| formula | system | functional | remark | result |
|---|---|---|---|---|
| the reaction cyclo[CCHCH(O)CHCH]* → cyclo[CCCHCH(O)CH]* + H* on Ir(100) | - | rev-vdW-DF2 | - | stretched C-H bond length in the TS geometry (bond breaking) 1.57 angstrom; ν‡ (magnitude of the imaginary frequency, fixed slab) 868 cm⁻¹; q_ads(TS), net Bader charge -0.85 e; ΔZPE‡ (forward) -0.13 eV |
| CH₃C(O)₂CHC(CH₃)O + O → CH₃C(O)₂CHC(CH₂)O + OH reaction with all species adsorbed on Rh(100) | - | rev-vdW-DF2 | a lower path, on which other bonds change too, may exist | stretched C-H bond length in the TS geometry (bond breaking) 1.36 angstrom; dTS(H-O), forming bond 1.38 angstrom; ν‡ (magnitude of the imaginary frequency, fixed slab) 1469 cm⁻¹; q_ads(TS), net Bader charge -1.91 e; ΔZPE‡ (forward) -0.12 eV |
| the reaction Ru(dmpd)2* → Ru(CH3C(CH)CHC(CH2)CH3)(dmpd)* + H* on Ru(0001) precovered with 1.3 dmpd per nm² | 1.59 nm² cell, dmpd: 2,4-dimethylpentadienyl | rev-vdW-DF2 | - | stretched C-H bond length in the TS geometry (bond breaking) 1.54 angstrom; ν‡ (magnitude of the imaginary frequency, fixed slab) 822 cm⁻¹; q_ads(TS), net Bader charge -0.42 e; ΔZPE‡ (forward) -0.17 eV |
| the reaction Co(iPr-dad)2* → Co(CH3CH(CH3)NCHCNCH(CH3)CH3)(iPr-dad)* + H* on Co/Si-terminated CoSi2(110) | iPr-dad: 1,4-diisopropyl-1,4-diazabutadiene | rev-vdW-DF2 | - | stretched C-H bond length in the TS geometry (bond breaking) 1.54 angstrom; ν‡ (magnitude of the imaginary frequency, fixed slab) 1021 cm⁻¹; q_ads(TS), net Bader charge -0.72 e; ΔZPE‡ (forward) -0.19 eV |
| reaction Mo((CH3)3CN)2* → Mo(CH3C(CH2)(CH3)N)((CH3)3CN)* + H* on Si-terminated Mo5Si3(110) | - | rev-vdW-DF2 | - | stretched C-H bond length in the TS geometry (bond breaking) 1.61 angstrom; ν‡ (magnitude of the imaginary frequency, fixed slab) 738 cm⁻¹; q_ads(TS), net Bader charge -0.69 e; ΔZPE‡ (forward) -0.13 eV |
| reaction (Cp)* → cyclo[CCHCHCHCH]* + H* on Co/Si-terminated CoSi(100) precovered with 15.4 Si per nm² | 1.17 nm² cell | rev-vdW-DF2 | the surface itself rearranges; the layer rearranges into a higher form than its reference, and a lower one may exist | stretched C-H bond length in the TS geometry (bond breaking) 1.56 angstrom; ν‡ (magnitude of the imaginary frequency, fixed slab) 1147 cm⁻¹; q_ads(TS), net Bader charge -1.26 e; ΔZPE‡ (forward) -0.19 eV |
| reaction HCHO* → HCO* + H* on Mo(110) with 1.1 toluene per nm² preadsorbed | 1.75 nm² cell | rev-vdW-DF2 | - | stretched C-H bond length in the TS geometry (bond breaking) 1.61 angstrom; ν‡ (magnitude of the imaginary frequency, fixed slab) 965 cm⁻¹; q_ads(TS), net Bader charge -1.18 e; ΔZPE‡ (forward) -0.12 eV |
| reaction Pt(CH2CHCH2)2* → Pt(CH2CHCH2)(CH2CHCH)* + H* on Si-terminated PtSi(011) (axes b < a < c) precovered with 3.8 CH2CHCH2 per nm² | 1.58 nm² cell | rev-vdW-DF2 | the layer rearranges into a higher form than its reference, and a lower one may exist | stretched C-H bond length in the TS geometry (bond breaking) 1.59 angstrom; ν‡ (magnitude of the imaginary frequency, fixed slab) 1326 cm⁻¹; q_ads(TS), net Bader charge -1.58 e; ΔZPE‡ (forward) -0.19 eV |
| the reaction Ni(iPr-amd)2* → Ni(CH3CH(CH2)NC(CH3)NCH(CH3)CH3)(iPr-amd)* + H* on Al/Ni-terminated NiAl(110) precovered with 3.0 C2H5 per nm² | 1.64 nm² cell, iPr-amd: N,N'-diisopropylacetamidinate | rev-vdW-DF2 | the surface itself rearranges | stretched C-H bond length in the TS geometry (bond breaking) 1.52 angstrom; ν‡ (magnitude of the imaginary frequency, fixed slab) 1035 cm⁻¹; q_ads(TS), net Bader charge -0.54 e; ΔZPE‡ (forward) -0.14 eV |
| CH₂CCHC(ads) → CHCCHC(ads) + H(ads) on Al/Cu-terminated θ-CuAl₂(101) | - | rev-vdW-DF2 | the surface itself rearranges | stretched C-H bond length in the TS geometry (bond breaking) 1.69 angstrom; ν‡ (magnitude of the imaginary frequency, fixed slab) 955 cm⁻¹; q_ads(TS), net Bader charge -3.49 e; ΔZPE‡ (forward) -0.17 eV |
| the reaction CH2NC(CH3)NCH* → CHNC(CH3)NCH* + H* on Al/Ru-terminated RuAl(110) | - | rev-vdW-DF2 | - | stretched C-H bond length in the TS geometry (bond breaking) 1.50 angstrom; ν‡ (magnitude of the imaginary frequency, fixed slab) 776 cm⁻¹; q_ads(TS), net Bader charge -1.34 e; ΔZPE‡ (forward) -0.15 eV |
| CH₂CC(a) → CHCC(a) + H(a) on Ti₅Si₃(0001)-Si/Ti | - | rev-vdW-DF2 | the program warned about an electronic state | stretched C-H bond length in the TS geometry (bond breaking) 1.71 angstrom; ν‡ (magnitude of the imaginary frequency, fixed slab) 919 cm⁻¹; q_ads(TS), net Bader charge -2.62 e; ΔZPE‡ (forward) -0.16 eV |